Calculated properties

According to AM05, Co2Ir3Al4 (#47) (magnetic ordering: 120° spiral) (remark: doubtful) has an energy relative to the parallel start of 41.25 meV per Co atom.